[r2SCAN ΔSCF on r2SCAN+rVV10 geometries] half-monolayer (2×1) phase of O in triply coordinated sites on Mo(110), C atom (in C3H9Si; bonded to 3 H and Si; one of 3 alike) of reacted SiMe3Cl (split into C3H9Si (on O) and Cl (on Mo)), θ = 0.89 nm⁻² (remark: not checked against measurements; other products may be lower): chemical shift of the carbon 1s binding energy relative to C with 3 H and one Si as neighbours in chlorotrimethylsilane vapour, with the surface's pre-adsorption work function added = -1.03 eV, initial-state part of the C 1s shift (relative to C bonded to 3 H and Si in gaseous SiMe3Cl, after adding the adsorbate-free surface's work function) = 0.64 eV, final-state (screening) part of the C 1s shift (relative to C bonded to 3 H and Si in gaseous SiMe3Cl, after adding the adsorbate-free surface's work function) = -1.67 eV
[r2SCAN ΔSCF on r2SCAN+rVV10 geometries] amorphous SiO2 with 4.1 OH groups/nm², C atom (in a molecule with no bond to the surface; bonded to 3 H and C; one of 2 alike) of intact adsorbed acetylacetone (enol), θ = 0.69 nm⁻² (remark: not checked against measurements; one small patch, and a learned potential made the glass; the surface is metastable, as it has a lower form): carbon 1s core-electron binding energy shift (ΔCEBE) relative to the C site bonded to 3 H and one C in gaseous H(acac), 1.50 Å from its non-hydrogen neighbor = -0.25 eV, initial-state part of the C 1s shift (relative to C bonded to 3 H and C in gaseous Hacac, 1.50 Å from its heavy neighbour) = 0.47 eV, final-state (screening) part of the C 1s shift (relative to C bonded to 3 H and C in gaseous Hacac, 1.50 Å from its heavy neighbour) = -0.72 eV
[PBEsol ΔSCF on r2SCAN+rVV10 geometries] amorphous HfO2 with 6.7 OH groups/nm², C atom (bonded to 3 H and N; one of 2 alike) of intact adsorbed SiMe3(NMe2), θ = 0.84 nm⁻² (remark: not checked against measurements; one small patch, and a learned potential made the glass): C 1s binding energy shift vs. C bound to 3 H and N in gas-phase DMATMS = -1.19 eV
[r2SCAN ΔSCF on r2SCAN+rVV10 geometries] adsorbate-free Ru(0001), C atom (in C2H6N; bonded to 3 H and N; one of 2 alike) of reacted Ta(NMe2)5 (split into C8H24N4Ta (on Ru) and C2H6N (on Ru)), θ = 0.99 nm⁻² (remark: not checked against measurements; other products may be lower): C 1s XPS chemical shift vs. C bonded to 3 H and N in gas-phase Ta[N(CH3)2]5 (adsorbate-free surface work function added) = -0.19 eV, initial-state part of the C 1s shift (relative to C bonded to 3 H and N in gaseous Ta(NMe2)5, after adding the adsorbate-free surface's work function) = 2.24 eV, final-state (screening) part of the C 1s shift (relative to C bonded to 3 H and N in gaseous Ta(NMe2)5, after adding the adsorbate-free surface's work function) = -2.43 eV